When TaNbPd2 [Pmmm] is calculated with r2SCAN, the average atomic basin volume of tantalum from Bader analysis is 14.8 Å3, the average atomic basin volume of niobium from Bader analysis is 14.4 Å3 and the average atomic basin volume of palladium from Bader analysis is 17.6 Å3.
We ran r2SCAN on Hf<sub>3</sub>Rh<sub>2</sub>Cu [P4/mmm, no. 123] and found that its average atomic basin volume of hafnium from Bader analysis is 13.9 Å3, its average atomic basin volume of rhodium from Bader analysis is 21.4 Å3 and its average atomic basin volume of copper from Bader analysis is 17.8 Å3.
We ran r2SCAN+rVV10 on C<sub>10</sub>H<sub>10</sub>Br<sub>2</sub>Cl<sub>4</sub>N<sub>2</sub>O<sub>2</sub>U [C2/m, no. 12] and found that its average atomic basin volume of chlorine from Bader analysis is 31.8 Å3.
We ran r2SCAN on Mg<sub>4</sub>RhIn<sub>3</sub> [P4/mmm, no. 123] and found that its average atomic basin volume of magnesium from Bader analysis is 7.1 Å3, its average atomic basin volume of rhodium from Bader analysis is 30.2 Å3 and its average atomic basin volume of indium from Bader analysis is 35.2 Å3.
When SrCu<sub>3</sub>Pd<sub>4</sub>O<sub>12</sub> [Im-3, no. 204] is calculated with r2SCAN+U, the average atomic basin volume of strontium from Bader analysis is 14.0 Å3, the average atomic basin volume of copper from Bader analysis is 9.5 Å3, the average atomic basin volume of palladium from Bader analysis is 10.8 Å3 and the average atomic basin volume of oxygen from Bader analysis is 10.4 Å3.
When Sr<sub>2</sub>GeAsN [P2<sub>1</sub>/m, no. 11] is calculated with r2SCAN, the average atomic basin volume of strontium from Bader analysis is 19.7 Å3, the average atomic basin volume of germanium from Bader analysis is 20.5 Å3, the average atomic basin volume of arsenic from Bader analysis is 38.1 Å3 and the average atomic basin volume of nitrogen from Bader analysis is 20.0 Å3.
When TlScGeCl<sub>6</sub> [P312, no. 149] is calculated with r2SCAN+rVV10, the average atomic basin volume of thallium from Bader analysis is 32.4 Å3, the average atomic basin volume of scandium from Bader analysis is 9.7 Å3, the average atomic basin volume of germanium from Bader analysis is 16.1 Å3 and the average atomic basin volume of chlorine from Bader analysis is 32.6 Å3.
We ran r2SCAN on V2Mo2Al [C2/m] and found that its average atomic basin volume of vanadium from Bader analysis is 11.8 Å3, its average atomic basin volume of molybdenum from Bader analysis is 18.9 Å3 and its average atomic basin volume of aluminum from Bader analysis is 11.2 Å3.
When AgIrVO<sub>6</sub> [P-31c, no. 163] is calculated with r2SCAN, the average atomic basin volume of silver from Bader analysis is 15.5 Å3, the average atomic basin volume of iridium from Bader analysis is 10.9 Å3, the average atomic basin volume of vanadium from Bader analysis is 6.3 Å3 and the average atomic basin volume of oxygen from Bader analysis is 12.0 Å3.
We ran r2SCAN on CuCdF<sub>6</sub> [R-3, no. 148] and found that its average atomic basin volume of copper from Bader analysis is 6.4 Å3, its average atomic basin volume of cadmium from Bader analysis is 13.8 Å3 and its average atomic basin volume of fluorine from Bader analysis is 13.7 Å3.
When NaLaMgWO6 [C2/m] is calculated with r2SCAN, the average atomic basin volume of sodium from Bader analysis is 8.7 Å3, the average atomic basin volume of lanthanum from Bader analysis is 17.2 Å3, the average atomic basin volume of magnesium from Bader analysis is 4.5 Å3, the average atomic basin volume of tungsten from Bader analysis is 8.6 Å3 and the average atomic basin volume of oxygen from Bader analysis is 13.5 Å3.
When Zr3BrCl7 [P3m1] is calculated with r2SCAN+rVV10, the average atomic basin volume of zirconium from Bader analysis is 14.1 Å3, the average atomic basin volume of bromine from Bader analysis is 30.3 Å3 and the average atomic basin volume of chlorine from Bader analysis is 29.1 Å3.
When TiCu2 [I4/mmm] is calculated with r2SCAN, the average atomic basin volume of titanium from Bader analysis is 10.4 Å3 and the average atomic basin volume of copper from Bader analysis is 14.6 Å3.
When AgZn<sub>4</sub>Al<sub>7</sub> [P-3m1, no. 164] is calculated with r2SCAN, the average atomic basin volume of silver from Bader analysis is 18.9 Å3, the average atomic basin volume of zinc from Bader analysis is 16.9 Å3 and the average atomic basin volume of aluminum from Bader analysis is 14.4 Å3.
When TiNb<sub>2</sub>O<sub>7</sub> [Cm, no. 8] is calculated with r2SCAN, the average atomic basin volume of titanium from Bader analysis is 7.3 Å3, the average atomic basin volume of niobium from Bader analysis is 9.5 Å3 and the average atomic basin volume of oxygen from Bader analysis is 15.0 Å3.
We ran r2SCAN+rVV10 on Na3InBr4 [P2/c] and found that its average atomic basin volume of sodium from Bader analysis is 9.9 Å3, its average atomic basin volume of indium from Bader analysis is 29.6 Å3 and its average atomic basin volume of bromine from Bader analysis is 41.9 Å3.
We ran r2SCAN on Ni<sub>12</sub>Ga<sub>3</sub>Al [P4/mmm, no. 123] and found that its average atomic basin volume of nickel from Bader analysis is 11.6 Å3, its average atomic basin volume of gallium from Bader analysis is 10.9 Å3 and its average atomic basin volume of aluminum from Bader analysis is 5.0 Å3.
We ran r2SCAN+rVV10 on Ba2ZnSbTe5 [Cmc21] and found that its average atomic basin volume of barium from Bader analysis is 28.4 Å3, its average atomic basin volume of zinc from Bader analysis is 19.6 Å3, its average atomic basin volume of antimony from Bader analysis is 26.1 Å3 and its average atomic basin volume of tellurium from Bader analysis is 42.5 Å3.
When Sr2Pt5Si4 [Fmmm] is calculated with r2SCAN, the average atomic basin volume of strontium from Bader analysis is 18.2 Å3, the average atomic basin volume of platinum from Bader analysis is 23.5 Å3 and the average atomic basin volume of silicon from Bader analysis is 13.7 Å3.
We ran r2SCAN+rVV10 on C<sub>25</sub>H<sub>32</sub>F<sub>6</sub>NO<sub>2</sub>PRu [P1, no. 1] and found that its average atomic basin volume of fluorine from Bader analysis is 14.9 Å3.
We ran r2SCAN+rVV10 on KNaCeSe<sub>3</sub> [P2<sub>1</sub>/m, no. 11] and found that its average atomic basin volume of potassium from Bader analysis is 20.8 Å3, its average atomic basin volume of sodium from Bader analysis is 10.1 Å3, its average atomic basin volume of cerium from Bader analysis is 19.9 Å3 and its average atomic basin volume of selenium from Bader analysis is 39.8 Å3.
When SrAgSi [I-4m2, no. 119] is calculated with r2SCAN, the average atomic basin volume of strontium from Bader analysis is 20.0 Å3, the average atomic basin volume of silver from Bader analysis is 28.4 Å3 and the average atomic basin volume of silicon from Bader analysis is 27.0 Å3.
When SrMg3I8 [R-3m] is calculated with r2SCAN+rVV10, the average atomic basin volume of strontium from Bader analysis is 19.1 Å3, the average atomic basin volume of magnesium from Bader analysis is 6.8 Å3 and the average atomic basin volume of iodine from Bader analysis is 50.5 Å3.
We ran r2SCAN on Cr<sub>4</sub>Rh<sub>3</sub>Ir<sub>2</sub> [C2/m, no. 12] and found that its average atomic basin volume of chromium from Bader analysis is 10.0 Å3, its average atomic basin volume of rhodium from Bader analysis is 15.6 Å3 and its average atomic basin volume of iridium from Bader analysis is 18.1 Å3.
We ran r2SCAN on Hf<sub>3</sub>FeAl<sub>12</sub> [P4/mmm, no. 123] and found that its average atomic basin volume of hafnium from Bader analysis is 17.1 Å3, its average atomic basin volume of iron from Bader analysis is 17.6 Å3 and its average atomic basin volume of aluminum from Bader analysis is 15.7 Å3.
When Ti<sub>2</sub>ON<sub>2</sub> [P1, no. 1] is calculated with r2SCAN, the average atomic basin volume of titanium from Bader analysis is 7.4 Å3, the average atomic basin volume of oxygen from Bader analysis is 11.9 Å3 and the average atomic basin volume of nitrogen from Bader analysis is 12.9 Å3.
When FeAl2Se3S [P1] is calculated with r2SCAN, the average atomic basin volume of iron from Bader analysis is 14.5 Å3, the average atomic basin volume of aluminum from Bader analysis is 6.0 Å3, the average atomic basin volume of selenium from Bader analysis is 35.6 Å3 and the average atomic basin volume of sulfur from Bader analysis is 32.1 Å3.
We ran r2SCAN on Ti<sub>5</sub>Nb<sub>5</sub>Si<sub>6</sub> [Amm2, no. 38] and found that its average atomic basin volume of titanium from Bader analysis is 10.3 Å3, its average atomic basin volume of niobium from Bader analysis is 16.5 Å3 and its average atomic basin volume of silicon from Bader analysis is 19.1 Å3.
We ran r2SCAN on LaAu<sub>2</sub>Al<sub>4</sub>Ge [P4/nmm, no. 129] and found that its average atomic basin volume of lanthanum from Bader analysis is 22.4 Å3, its average atomic basin volume of gold from Bader analysis is 35.6 Å3, its average atomic basin volume of aluminum from Bader analysis is 8.5 Å3 and its average atomic basin volume of germanium from Bader analysis is 28.5 Å3.
When RbAmO2 [R-3m] is calculated with r2SCAN, the average atomic basin volume of rubidium from Bader analysis is 24.2 Å3, the average atomic basin volume of americium from Bader analysis is 18.6 Å3 and the average atomic basin volume of oxygen from Bader analysis is 15.5 Å3.
When K<sub>2</sub>Li(NH<sub>2</sub>)<sub>3</sub> [P4<sub>2</sub>/m, no. 84] is calculated with r2SCAN, the average atomic basin volume of potassium from Bader analysis is 20.1 Å3, the average atomic basin volume of lithium from Bader analysis is 3.4 Å3, the average atomic basin volume of nitrogen from Bader analysis is 20.0 Å3 and the average atomic basin volume of hydrogen from Bader analysis is 5.5 Å3.
When Pd<sub>2</sub>Ag<sub>6</sub>Au [P4<sub>2</sub>/mnm, no. 136] is calculated with r2SCAN, the average atomic basin volume of palladium from Bader analysis is 16.9 Å3, the average atomic basin volume of silver from Bader analysis is 16.2 Å3 and the average atomic basin volume of gold from Bader analysis is 18.8 Å3.